La2Sc2O (P4/mmm, tetragonal) by r2SCAN => average volume per atom 24.2 A^3/atom
Ta2TeSe2 (P21/m, monoclinic) by r2SCAN => average volume per atom 22.0 A^3/atom
MoRuB8 (Pmma, orthorhombic) by r2SCAN => average volume per atom 8.0 A^3/atom
TlInUS3 (Cmcm, orthorhombic) by r2SCAN+rVV10 => average volume per atom 27.7 A^3/atom
KNiIn4 (Cmcm, orthorhombic) by r2SCAN => average volume per atom 24.1 A^3/atom
CaSn2As2 (R-3m, rhombohedral), non-spin-polarized by r2SCAN+rVV10 => average volume per atom 25.9 A^3/atom
Ca7Cd4Sb4Te5 (R-3m) by r2SCAN+rVV10 => average volume per atom 30.3 A^3/atom
AgTi3Se6 (P31m), no spin by r2SCAN => average volume per atom 24.5 A^3/atom
K2TiN2 (Ibam, orthorhombic) by r2SCAN => average volume per atom 18.4 A^3/atom
Hf10Ga3PbSnC6 (P3m1, trigonal) by r2SCAN => average volume per atom 16.4 A^3/atom
Rh2W3O12 (Pbcn) by r2SCAN+U => average volume per atom 16.4 A^3/atom
YPaAs2 (P63/mmc, hexagonal) by r2SCAN => average volume per atom 24.4 A^3/atom